Task: estimate the DFT-LDA result for trigonal C4 Si1 Ta1 Ti2 (P3m1) (-4.5% biaxial strain in the (10-10) plane).
Answer: density of states N(E) averaged over approximately E<sub>F</sub> ± 0.2 eV 0.273 states/eV per atom

Q: What does HISS give for orthorhombic Cr1 Mo1 V4 (Cmmm)?
A: The density of states N(E) averaged over approximately E<sub>F</sub> ± 0.2 eV is 0.779 states/eV per atom.

Q: What does r2SCAN+D3(BJ) give for monoclinic Br6 Cd1 Ta2 (C2/m)?
A: The density of states N(E) averaged over approximately E<sub>F</sub> ± 0.2 eV is 0.242 states/eV per atom.

Task: estimate the r2SCAN+SOC result for orthorhombic Mo1 Si4 Ta2 Ti1 (Pmm2) (-0.5% uniaxial strain along [010]).
Answer: density of states N(E) averaged over approximately E<sub>F</sub> ± 0.2 eV 0.409 states/eV per atom, ΔE vs. the undeformed cell 0.230 meV atom⁻¹ and σ (uniaxial, tension positive) -1.007 GPa

Q: What does GGA-PBEsol give for tetragonal Co2 Fe1 Ga3 (P4/mmm)?
A: The density of states N(E) averaged over approximately E<sub>F</sub> ± 0.2 eV is 0.639 states/eV per atom, the degree of spin polarisation around E<sub>F</sub> is -24.61 % and the maximum local spin moment is 0.226 Bohr magnetons.

Q: What does r²SCAN give for cubic Ca1 Fe1 Ra1 Se6 Sr1 (F-43m)?
A: The density of states N(E) averaged over approximately E<sub>F</sub> ± 0.2 eV is 0.532 states/eV per atom, the degree of spin polarisation around E<sub>F</sub> is 10.62 % and the maximum local spin moment is 3.115 Bohr magnetons.

Q: What does rVV10 give for monoclinic Nb1 Pt2 Se3 Te3 (Cm) (at 4 GPa) (remark: doubtful: the average over energy may be far from the value at the Fermi level itself, and can even change the other way)?
A: The density of states N(E) averaged over approximately E<sub>F</sub> ± 0.2 eV is 0.529 states/eV per atom.

Task: estimate the OFR2 result for AgCu2Al4 (R-3m) (at 4 GPa).
Answer: density of states N(E) averaged over approximately E<sub>F</sub> ± 0.2 eV 0.273 states/eV per atom

Task: estimate the GGA-PBEsol result for YPd2Zn3 (P6/mmm).
Answer: density of states N(E) averaged over approximately E<sub>F</sub> ± 0.2 eV 0.548 states/eV per atom, G<sub>Hill</sub> 48.05 GPa, VRH-averaged elastic modulus E 127.3 GPa, elastic stiffness constant C<sub>11</sub> 174.6 GPa, elastic stiffness constant C<sub>12</sub> 80.18 GPa and elastic stiffness constant C<sub>13</sub> 94.14 GPa

Task: estimate the DFT-LDA result for orthorhombic Ge4 Mo1 Ti1 (F222).
Answer: density of states N(E) averaged over approximately E<sub>F</sub> ± 0.2 eV 0.478 states/eV per atom

Task: estimate the vdW-DF-cx result for orthorhombic Ag2 Al6 Mo1 Ni1 (Amm2) (-3% uniaxial strain along [100]).
Answer: density of states N(E) averaged over approximately E<sub>F</sub> ± 0.2 eV 0.362 states/eV per atom

Task: estimate the r2SCAN+rVV10 result for monoclinic Co1 Ga1 Ge1 Sc2 (C2/m) (on the lattice of Sc2CoSiGe).
Answer: density of states N(E) averaged over approximately E<sub>F</sub> ± 0.2 eV 0.617 states/eV per atom

Task: estimate the OFR2 result for trigonal Hf3 S5 Te1 (P3m1).
Answer: density of states N(E) averaged over approximately E<sub>F</sub> ± 0.2 eV 0.202 states/eV per atom

Task: estimate the GGA-PBEsol result for orthorhombic C1 N3 Ti4 (Cmmm).
Answer: density of states N(E) averaged over approximately E<sub>F</sub> ± 0.2 eV 0.359 states/eV per atom

Task: estimate the r²SCAN result for rhombohedral Cr3 Ge2 V3 (R32) (+1.6% biaxial strain in the (0001) plane).
Answer: density of states N(E) averaged over approximately E<sub>F</sub> ± 0.2 eV 0.494 states/eV per atom, ΔE vs. the undeformed cell 7.798 meV atom⁻¹ and mean in-plane stress σ<sub>∥</sub> (positive = tensile) 6.246 GPa

Task: estimate the GGA-PBEsol result for rhombohedral Nb1 Ru3 Si2 V1 (R3m) (+2% biaxial strain in the (0001) plane).
Answer: density of states N(E) averaged over approximately E<sub>F</sub> ± 0.2 eV 0.116 states/eV per atom, ΔE vs. the undeformed cell 14.33 meV atom⁻¹ and mean in-plane stress σ<sub>∥</sub> (positive = tensile) 7.892 GPa

Task: estimate the MS0 result for monoclinic Cu1 Pb1 S3 (P2<sub>1</sub>/m) (on the lattice of CuGeS3) (remark: doubtful: a control may not isolate what it is meant to, or may not be quite as described).
Answer: density of states N(E) averaged over approximately E<sub>F</sub> ± 0.2 eV 0.274 states/eV per atom

Task: estimate the rev-vdW-DF2 result for CoNiSn6 (R-3).
Answer: density of states N(E) averaged over approximately E<sub>F</sub> ± 0.2 eV 0.609 states/eV per atom

Task: estimate the r²SCAN result for trigonal Au2 Cu1 In2 (P-3m1).
Answer: density of states N(E) averaged over approximately E<sub>F</sub> ± 0.2 eV 0.220 states/eV per atom

Task: estimate the WC result for orthorhombic Cd1 Mg2 Se4 Sn1 (Pmm2) (on the lattice of Mg2PbSnSe4).
Answer: density of states N(E) averaged over approximately E<sub>F</sub> ± 0.2 eV 0.079 states/eV per atom

Task: estimate the GGA-PBEsol result for monoclinic copper thiochromite (CuCr<sub>2</sub>S<sub>4</sub>) (P2/m).
Answer: density of states N(E) averaged over approximately E<sub>F</sub> ± 0.2 eV 0.515 states/eV per atom, maximum local spin moment 2.606 Bohr magnetons and total energy with respect to the I41/amd structure 100.2 meV atom⁻¹

Task: estimate the GGA-PBEsol result for cubic Cu2 Ni1 Ti1 (F-43m).
Answer: density of states N(E) averaged over approximately E<sub>F</sub> ± 0.2 eV 0.845 states/eV per atom, average Fermi velocity 3.300 10⁵ m/s, G<sub>Hill</sub> 36.81 GPa, VRH-averaged elastic modulus E 103.2 GPa, total energy with respect to the P4/nmm structure 27.68 meV atom⁻¹ and Poisson's ratio (Voigt–Reuss–Hill average) 0.402

Task: estimate the SCAN result for tetragonal Ag1 Cu1 O4 Se1 (I-4).
Answer: density of states N(E) averaged over approximately E<sub>F</sub> ± 0.2 eV 0.327 states/eV per atom

Q: What does HSE give for cubic Hf1 Ni4 Zr1 (F-43m)?
A: The density of states N(E) averaged over approximately E<sub>F</sub> ± 0.2 eV is 0.450 states/eV per atom.

Q: What does r²SCAN give for hexagonal Ca1 Ni3 Si2 (P6/mmm) (-2% biaxial strain in the (10-10) plane)?
A: The density of states N(E) averaged over approximately E<sub>F</sub> ± 0.2 eV is 0.573 states/eV per atom, the ΔE vs. the undeformed cell is 10.51 meV atom⁻¹ and the mean in-plane stress σ<sub>∥</sub> (positive = tensile) is -6.202 GPa.

Q: What does r²SCAN give for monoclinic Ag3 Cl5 (C2/m) (+3% uniaxial strain along [010], other dimensions held)?
A: The density of states N(E) averaged over approximately E<sub>F</sub> ± 0.2 eV is 0.293 states/eV per atom, the ΔE vs. the undeformed cell is 1.227 meV atom⁻¹ and the σ (uniaxial, tension positive) is 0.732 GPa.

Q: What does r2SCAN+SOC give for Ca2Pt2Li (Immm)?
A: The density of states N(E) averaged over approximately E<sub>F</sub> ± 0.2 eV is 0.326 states/eV per atom.

Q: What does GGA-PBEsol give for tetragonal Ge1 P1 Rh2 Y1 (I4mm)?
A: The density of states N(E) averaged over approximately E<sub>F</sub> ± 0.2 eV is 0.537 states/eV per atom.

Q: What does HSEsol give for TaZn7 (Fm-3m)?
A: The density of states N(E) averaged over approximately E<sub>F</sub> ± 0.2 eV is 0.177 states/eV per atom.

Q: What does HSE12 give for Rh8Cu (I4/mmm)?
A: The density of states N(E) averaged over approximately E<sub>F</sub> ± 0.2 eV is 0.771 states/eV per atom.

Q: What does r2SCAN+rVV10 give for TaV2Si6 (C222) (+3% biaxial strain in the (001) plane)?
A: The density of states N(E) averaged over approximately E<sub>F</sub> ± 0.2 eV is 0.414 states/eV per atom.

Task: estimate the BEEF-vdW result for hexagonal Ga1 Si1 V2 (P6<sub>3</sub>/mmc).
Answer: density of states N(E) averaged over approximately E<sub>F</sub> ± 0.2 eV 0.935 states/eV per atom